| Formula | Symmetry | Theory | Result | measured |
|---|---|---|---|---|
| Ta₃NbS₈ | Imm2 | r²SCAN, from the optical spectrum | free-carrier plasma frequency ωp 2.82 eV | - |
| (111) LiVN₂ surface | I4̄2d | r2SCAN | surface energy σ 1.77 J/m2 | - |
| Y₅Os₂Si | I4/mcm | r2SCAN | compression modulus 67 GPa | - |
| Li₃O₂ | P6₃/mmc | HSE06 | calculated band gap Eg 2.55 eV | - |
| Ru2B3 | P63/mmc | r2SCAN | magnetic moment per atom 0.00 μB/atom | - |
| Ni₂TeS₃ | P2₁ | r²SCAN+rVV10 | maximum local magnetic moment 1.24 μ_B; Js 0.01 T; absolute value of the spin polarization at EF 1 % | - |
| CsSnBi | C222₁ | Boltzmann equation in r²SCAN | relative coherence contribution to the lattice thermal conductivity at 300 K (BTE, r2SCAN) 12.00 %; κph anisotropy ratio (max/min, 300 K, r2SCAN-BTE) 1.08; minimum over directions of the lattice thermal conductivity κl at 300 K from r2SCAN Boltzmann transport 0.25 W m-1 K-1; average relative linewidth ⟨Γ/ω⟩ at 300 K from the r2SCAN phonon Boltzmann equation 3.70 %; lattice thermal conductivity (κxx + κyy + κzz)/3 at 300 K in r2SCAN 0.26 W m-1 K-1 | - |
| tetragonal GeP | - | r2SCAN | crystal density 4.81 g/cm³; energy relative to competing phases 102 meV per atom; cohesive energy Ec 3.55 eV per atom; electronic DOS g(EF) 0.20 per eV per atom | density 4.9 g/cm³ (tetragonal high-pressure phase (distorted NaCl), quenched, X-ray density) |